First-principles data

1. glassy As₂₉Ge₂₃S₂₄Se₂₄: r2SCAN+rVV10 (remark: a learned potential made the glass) harmonic heat capacity (500 K) 0.372 J/(g K), harmonic heat capacity (600 K) 0.375 J/(g K)
2. glassy Ge₄₉Sb₁₈Se₃₃: r2SCAN+rVV10 (remark: a learned potential made the glass) harmonic heat capacity (500 K) 0.293 J/(g K), harmonic heat capacity (600 K) 0.295 J/(g K)
3. amorphous In50Si30W20 oxide: r2SCAN+rVV10 (remark: a learned potential made the glass) harmonic heat capacity (100 K) 0.173 J/(g K), harmonic heat capacity (150 K) 0.250 J/(g K), harmonic heat capacity (200 K) 0.309 J/(g K), harmonic heat capacity (250 K) 0.354 J/(g K), harmonic heat capacity (300 K) 0.390 J/(g K), harmonic heat capacity (400 K) 0.440 J/(g K)
4. glassy As₂₂In₁₈Se₆₀: r2SCAN+rVV10 (remark: a learned potential made the glass) harmonic heat capacity (100 K) 0.214 J/(g K), harmonic heat capacity (150 K) 0.251 J/(g K), harmonic heat capacity (200 K) 0.268 J/(g K), harmonic heat capacity (250 K) 0.277 J/(g K), harmonic heat capacity (300 K) 0.282 J/(g K), harmonic heat capacity (400 K) 0.288 J/(g K)
5. glassy carbon-hydrogen (50 at.% C and 50 at.% H, 1.605 g/cc): r2SCAN+rVV10 (remark: a learned potential made the glass) harmonic heat capacity (500 K) 1.87 J/(g K), harmonic heat capacity (600 K) 2.15 J/(g K)
6. glassy Se₀.₈Sb₀.₂: r2SCAN+rVV10 (remark: a learned potential made the glass) harmonic heat capacity (100 K) 0.215 J/(g K), harmonic heat capacity (150 K) 0.247 J/(g K), harmonic heat capacity (200 K) 0.262 J/(g K), harmonic heat capacity (250 K) 0.270 J/(g K), harmonic heat capacity (300 K) 0.274 J/(g K), harmonic heat capacity (400 K) 0.279 J/(g K)
7. amorphous Hf70Al30 oxynitride with 32% N: r2SCAN+rVV10 (remark: a learned potential made the glass) harmonic heat capacity (100 K) 0.118 J/(g K), harmonic heat capacity (150 K) 0.179 J/(g K), harmonic heat capacity (200 K) 0.229 J/(g K), harmonic heat capacity (250 K) 0.268 J/(g K), harmonic heat capacity (300 K) 0.298 J/(g K), harmonic heat capacity (400 K) 0.337 J/(g K)
8. glassy Ge₃₅S₅₃Sn₁₂: r2SCAN+rVV10 (remark: a learned potential made the glass) harmonic heat capacity (100 K) 0.259 J/(g K), harmonic heat capacity (150 K) 0.329 J/(g K), harmonic heat capacity (200 K) 0.368 J/(g K), harmonic heat capacity (250 K) 0.390 J/(g K), harmonic heat capacity (300 K) 0.404 J/(g K), harmonic heat capacity (400 K) 0.419 J/(g K)
9. amorphous Al54K25Si16Sr5 oxide: r2SCAN+rVV10 (remark: a learned potential made the glass) harmonic heat capacity (500 K) 0.895 J/(g K), harmonic heat capacity (600 K) 0.938 J/(g K)
10. glassy Ge₃₆P₁₁Se₅₃: r2SCAN+rVV10 (remark: a learned potential made the glass) harmonic heat capacity (100 K) 0.227 J/(g K), harmonic heat capacity (150 K) 0.277 J/(g K), harmonic heat capacity (200 K) 0.303 J/(g K), harmonic heat capacity (250 K) 0.318 J/(g K), harmonic heat capacity (300 K) 0.327 J/(g K), harmonic heat capacity (400 K) 0.336 J/(g K)
11. glassy Si–N–H (70 at.% Si, 22 at.% N and 8 at.% H, 2.144 g/cc): r2SCAN+rVV10 (remark: a learned potential made the glass) harmonic heat capacity (100 K) 0.273 J/(g K), harmonic heat capacity (150 K) 0.445 J/(g K), harmonic heat capacity (200 K) 0.580 J/(g K), harmonic heat capacity (250 K) 0.682 J/(g K), harmonic heat capacity (300 K) 0.759 J/(g K), harmonic heat capacity (400 K) 0.861 J/(g K)
12. amorphous Ge31Te37Se32: r2SCAN+rVV10 (remark: a learned potential made the glass) harmonic heat capacity (500 K) 0.258 J/(g K), harmonic heat capacity (600 K) 0.260 J/(g K)
13. amorphous Al88Y6.4Ni5.6: r2SCAN (remark: a learned potential made the glass) harmonic heat capacity (500 K) 0.733 J/(g K), harmonic heat capacity (600 K) 0.742 J/(g K)
14. amorphous Hf92Ge8 oxide: r2SCAN+rVV10 (remark: a learned potential made the glass) harmonic heat capacity (500 K) 0.330 J/(g K), harmonic heat capacity (600 K) 0.341 J/(g K)
15. glassy Si₀.₅₁K₀.₂₈B₀.₁₆Li₀.₀₅O₁.₄₂₅: r2SCAN+rVV10 (remark: a learned potential made the glass; the cells have voids) harmonic heat capacity (100 K) 0.343 J/(g K), harmonic heat capacity (150 K) 0.482 J/(g K), harmonic heat capacity (200 K) 0.594 J/(g K), harmonic heat capacity (250 K) 0.688 J/(g K), harmonic heat capacity (300 K) 0.766 J/(g K), harmonic heat capacity (400 K) 0.885 J/(g K)
16. amorphous Hf85Lu9Si6 oxynitride with 50% N: r2SCAN+rVV10 (remark: a learned potential made the glass) harmonic heat capacity (500 K) 0.294 J/(g K), harmonic heat capacity (600 K) 0.305 J/(g K)